Computed values

crystal & case & functional & remark & result \\
\hline
amorphous InGaZnO_x (In/Ga/Zn molar ratio 2/1/3) & O atom (bonded to 3 Zn; 3.03 Å from the defect) at an O vacancy holding one H (charge -1; as H on metal; the missing O was bonded to 2 In and 2 Zn; nearest metals Zn at 1.5 Å, In at 1.7 Å, Zn at 2.1 Å, In at 2.5 Å and In at 3.5 Å) & r2SCAN & such values missed their lab check; a learned potential made the glass; it may ionize in a larger cell; metals trap two of the electrons, and in HSE06 such forms are almost never as stable as charge +1 & ¹⁷O QCC (C_Q) 4.63 MHz; electric-field-gradient (EFG) asymmetry η 0.43 \\
uncovered (111) face of palladium & surface Pd atom (bonded to 9 Pd, and to C of the adsorbate; 0.2 Å above the adsorbate-free surface's top heavy atom; one of 2 alike) beside reacted InMe3 (split into CH3In (on Pd) and 2 × CH3 (on Pd)), coverage 0.95 per nm² & RPBE ΔSCF on r2SCAN+rVV10 geometries & its lab check passed, but had no case like this; other products may be lower & Pd 3d5/2 binding energy (referenced to the Fermi level, calibrated to one measured line) 335.79 eV; Pd 3d5/2 core-level shift with respect to the substrate line 0.71 eV \\
amorphous InGaZnO_x (In/Ga/Zn molar ratio 2/1/2) & nearest metal to an H on metal at an O vacancy holding one H (charge -1; with two electrons trapped on metals) & r2SCAN ΔSCF & not checked against measurements; a learned potential made the glass; without the cell's charged background, about 0.2 eV higher per unit of positive charge; some sites may ionize in a larger cell; most sites are probably less stable than at charge +1 & average Zn 2p chemical shift at 7 zinc sites from the mean zinc binding energy in the defect-free film 0.22 eV; Zn 2p BE shift vs. the defect-free film's Zn mean (lowest of 7 Zn sites) -0.04 eV; shift in Zn 2p core-electron binding energy (ΔCEBE) from the Zn average of the film without defects, maximum of 7 zinc sites 0.56 eV \\
α-cristobalite SiO$_2$(101) at a hydroxyl coverage of 4.9 nm⁻² (one OH per silanol Si) & reaction Si-O-H* + SiCl4 → Si-O-SiCl3* + HCl (next cycle's ligand exchange; following O-H* + SiCl4 → O-SiCl3* + HCl and then O-SiCl3* + H2O → O-SiCl2(OH)* + HCl and then O-SiCl2(OH)* + H2O → O-SiCl(OH)2* + HCl and then O-SiCl(OH)2* + H2O → O-Si(OH)3* + HCl; the grafted Si is bonded to one O of the surface), 1.63 nm² cell & transition-state theory on rev-vdW-DF2//r2SCAN+rVV10 & r2SCAN+rVV10 missed its lab check on barriers; a higher saddle may lie on the way & log10 of the reaction rate per free site (s⁻¹) from the gas phase at 1 Torr and 100 °C -3.7; log10 of the reaction rate per free site (s⁻¹) from the gas phase at 1 Torr and 200 °C -2.7; log10 of the reaction rate per free site (s⁻¹) from the gas phase at 1 Torr and 300 °C -2.1; log10 of the reaction rate per free site (s⁻¹) from the gas phase at 1 Torr and 400 °C -1.6; log10 of the rate constant (s⁻¹) for reaction from the adsorbed state at 100 °C 2.4; log10 of the rate constant (s⁻¹) for reaction from the adsorbed state at 200 °C 4.4 \\